First-principles data

## Li₂MgSiTe₄ (I-42m), +1% uniaxial strain along [100]
r2SCAN results
remark: without LO-TO splitting
top zone-centre optical mode: 381 cm-1

## CuBa (R-3m)
vdW-DF2 results
V/N: 37.3 Å³/atom

## CaO₂ (C2/c), +3% uniaxial strain along [010]
HSE06 results
calculated minimum direct energy gap: 5.350 eV

## B₂NP (P-4m2), +1.2% biaxial strain in the (110) plane
r2SCAN results
remark: without LO-TO splitting
top zone-centre optical mode: 970 cm-1

## Lu₃MgO (Pmmm)
HSE06 results
V/N: 21.8 Å³/atom

## AlB₃N₄ (P-4m2), at 12 GPa
PBEsol results
remark: without LO-TO splitting
top zone-centre optical mode: 1197 cm-1

## Fe₂DyO₆ (P-31m)
PBEsol results
remark: doubtful
calculated Eg: 0.00 eV

## Hf₃Sb (Pm-3n)
r2SCAN+D3(BJ) results
mean density of states in a window of roughly ±0.2 eV centred on EF: 1.093 states/eV per atom

## SrCoF6 (R-3m)
r2SCAN results
remark: without LO-TO splitting
top zone-centre optical mode: 585 cm-1

## VZrHf₂N₄ (Pmmm)
r2SCAN+D3(BJ) results
V/N: 11.2 Å³/atom

## Mo₆BGe₂ (P-31m)
HSE06 results
calculated Eg: 0.00 eV

## Sn₂Al₃CuZr₃ (P-62m)
r2SCAN results
volumetric mass density: 6.364 g/cc
mean nearest-neighbour distance: 2.643 angstrom
a-axis length: 7.089 angstrom
lattice parameter c: 3.931 angstrom
Sn-site bond length averaged over the 9 nearest neighbours: 2.914 angstrom